## tetragonal BaAuSn₃ (space group I4mm, No. 107)
LDA results
N(E) within ~0.4 eV of E_F: 0.326 states/eV per atom

## monoclinic Ta₂WV₃C₆ (space group C2/m, No. 12), neutral Ta-on-vanadium antisite defect (site 2 of 2), 24 atoms per supercell
mBEEF results
N(E) within ~0.4 eV of E_F: 0.408 states/eV per atom

## tetragonal Au₅SiSb (space group P4/mmm, No. 123), neutral Au-on-Si antisite defect, 28 atoms per supercell
r2SCAN-L results
N(E) within ~0.4 eV of E_F: 0.298 states/eV per atom

## tetragonal Ni₈Au (space group I4/mmm, No. 139)
WC results
N(E) within ~0.4 eV of E_F: 1.521 states/eV per atom
spin polarisation in the vicinity of the Fermi level: -64.27 %
maximum site-projected spin moment: 0.636 μB

## orthorhombic Hf₈InGa₃C₄ (space group Imm2, No. 44)
PBEsol results
N(E) within ~0.4 eV of E_F: 0.305 states/eV per atom
E_mix (ref. Hf₂GaC and Hf₂InC, both P63/mmc): 5.835 meV per atom

## tetragonal SrMgAl₃ (space group I4̄m2, No. 119), neutral Al vacancy defect (4-fold site), 45 atoms per supercell
HSE06 results
N(E) within ~0.4 eV of E_F: 0.286 states/eV per atom

## rhombohedral PtAl₄Si (space group R3̄m, No. 166)
optB88-vdW results
N(E) within ~0.4 eV of E_F: 0.329 states/eV per atom

## hexagonal Pd₂Sn (space group P6̄2m, No. 189), Pb at the Sn position (11-fold site), doped with 11.1% lead
HISS results
remark: doubtful
N(E) within ~0.4 eV of E_F: 0.226 states/eV per atom

## tetragonal LaRu₂In₂B (space group P4/mmm, No. 123)
r2SCAN results
N(E) within ~0.4 eV of E_F: 0.404 states/eV per atom

## monoclinic Zr₇CN₆ (space group C2/m, No. 12), neutral Zr vacancy defect (site 1 of 4), 42 atoms per supercell
GAM results
N(E) within ~0.4 eV of E_F: 0.277 states/eV per atom

## corundum-type vanadium(III) oxide, Li at the vanadium position, 1/16 substitution
PBEsol results
N(E) within ~0.4 eV of E_F: 0.543 states/eV per atom
spin polarisation in the vicinity of the Fermi level: 31.01 %
cell spin magnetic moment: 15.19 μB
maximum site-projected spin moment: 1.106 μB

## Ir3Ni (space group P-6m2)
r2SCAN results
N(E) within ~0.4 eV of E_F: 1.285 states/eV per atom

## trigonal Ca₃Cu₂Zn₂Sb₄ (space group P3̄m1, No. 164), Li at the Zn position, 1/6 substitution
HSEsol results
N(E) within ~0.4 eV of E_F: 0.121 states/eV per atom

## hexagonal La₅Sb₃Br (space group P6₃/mcm, No. 193), neutral Sb-on-Br antisite defect, 36 atoms per supercell
r2SCAN results
N(E) within ~0.4 eV of E_F: 0.747 states/eV per atom

## tetragonal Hf₂TaPt₉ (space group P4/mmm, No. 123)
vdW-DF results
N(E) within ~0.4 eV of E_F: 0.651 states/eV per atom

## tetragonal Ca₂Au₄AgGa₃ (space group P4̄m2, No. 115), neutral Ga self-interstitial, 30 atoms per supercell
optPBE-vdW results
N(E) within ~0.4 eV of E_F: 0.396 states/eV per atom

## tetragonal ditungsten boride (W₂B) (space group I4/mcm, No. 140), Sr at the W position, 1/16 substitution
HSEsol results
N(E) within ~0.4 eV of E_F: 0.386 states/eV per atom

## triclinic TaMo₃Se₇Te (space group P1, No. 1)
optB88-vdW results
N(E) within ~0.4 eV of E_F: 0.360 states/eV per atom

## tetragonal V₃Pd₂ (space group I4/mmm, No. 139)
r2SCAN+D3(BJ)-ATM results
N(E) within ~0.4 eV of E_F: 0.850 states/eV per atom

## monoclinic Zr₂AlN (space group C2/m, No. 12)
r2SCAN results
N(E) within ~0.4 eV of E_F: 0.361 states/eV per atom
VRH shear modulus G: 85.64 GPa
E_VRH: 214.8 GPa
Poisson's ratio from the Hill-averaged bulk and shear moduli: 0.254
polycrystalline P-wave velocity: 6.782 km s⁻¹
v_t (polycrystal): 3.893 km s⁻¹

## monoclinic TaWN₂ (space group Pc, No. 7)
PBEsol results
N(E) within ~0.4 eV of E_F: 0.362 states/eV per atom
E_mix (ref. WN and TaN, both I41md): -3.494 meV per atom

## cubic Cu₆InO₈Cl (space group Fm3̄m, No. 225), neutral B at an interstitial site, 32 atoms per supercell
LDA+U results
N(E) within ~0.4 eV of E_F: 0.407 states/eV per atom

## rhombohedral LaPdGaAl (space group R3m, No. 160)
r2SCAN results
N(E) within ~0.4 eV of E_F: 0.645 states/eV per atom

## tetragonal TiNiGe (space group P4/nmm, No. 129), Ta at the Ti position, 1/8 substitution
r2SCAN results
N(E) within ~0.4 eV of E_F: 0.547 states/eV per atom